Calculated properties

## Nb2TaZrN4 (No. 187), +1.5% [0001] uniaxial strain
r²SCAN+rVV10 results
mean density of states in a window of roughly ±0.2 eV centred on EF: 0.219 states/eV per atom

## CsCl-type AuMg, pressure: 15 GPa
AM05 results
mean density of states in a window of roughly ±0.2 eV centred on EF: 0.253 states/eV per atom
avg. Fermi velocity vF: 14.01 10⁵ m/s

## W3NbS8, 2D sheet
PBEsol results
mean density of states in a window of roughly ±0.2 eV centred on EF: 0.306 states/eV per atom

## rocksalt mercury telluride
PW91 results
mean density of states in a window of roughly ±0.2 eV centred on EF: 0.635 states/eV per atom
avg. Fermi velocity vF: 7.588 10⁵ m/s

## CrN (chromium nitride) (No. 187), at the lattice parameters of WN
PBE results
mean density of states in a window of roughly ±0.2 eV centred on EF: 0.993 states/eV per atom
avg. Fermi velocity vF: 2.082 10⁵ m/s
spin polarization near the Fermi level: 61.67 %
largest local magnetic moment (spin contribution): 0.983 μB
lab value: unstrained CrN (phase not stated): ordered moment 2.36 μB (for Cr, 4.2 K, low-temperature distorted phase, neutron diffraction)

## MnBO3 (No. 167)
PBEsol results
mean density of states in a window of roughly ±0.2 eV centred on EF: 0.254 states/eV per atom
spin polarization near the Fermi level: 99.99 %
largest local magnetic moment (spin contribution): 3.730 μB

## ordered TaW0.5Mo0.5P2 (No. 25)
LDA results
mean density of states in a window of roughly ±0.2 eV centred on EF: 0.445 states/eV per atom

## rocksalt indium monotelluride, -3% [001] uniaxial strain
r²SCAN results
mean density of states in a window of roughly ±0.2 eV centred on EF: 0.460 states/eV per atom
avg. Fermi velocity vF: 9.307 10⁵ m/s
axial stress under uniaxial loading (tensile positive): -2.440 GPa

## Ni2CoSi6 (No. 139), sheared by +4.5% between the [001] and [100] axes
RPBE results
mean density of states in a window of roughly ±0.2 eV centred on EF: 0.175 states/eV per atom

## La3Mg (No. 221)
r²SCAN results
mean density of states in a window of roughly ±0.2 eV centred on EF: 1.248 states/eV per atom

## Pt (Im-3m)
MS2 results
mean density of states in a window of roughly ±0.2 eV centred on EF: 0.884 states/eV per atom
avg. Fermi velocity vF: 7.408 10⁵ m/s
energy relative to fcc: 100.0 meV per atom

## VCaPbO4 (No. 107)
r²SCAN+rVV10 results
mean density of states in a window of roughly ±0.2 eV centred on EF: 0.228 states/eV per atom
spin polarization near the Fermi level: 95.59 %
largest local magnetic moment (spin contribution): 1.009 μB

## Ru2CuAg (No. 47)
PBE results
mean density of states in a window of roughly ±0.2 eV centred on EF: 1.252 states/eV per atom
avg. Fermi velocity vF: 3.319 10⁵ m/s

## HfSi4C4Sn (No. 160)
LAK results
mean density of states in a window of roughly ±0.2 eV centred on EF: 0.223 states/eV per atom

## MoReLi2O6 (No. 148)
rSCAN results
mean density of states in a window of roughly ±0.2 eV centred on EF: 0.442 states/eV per atom

## Zn4SnSe5 (R-3m)
r²SCAN results
mean density of states in a window of roughly ±0.2 eV centred on EF: 0.121 states/eV per atom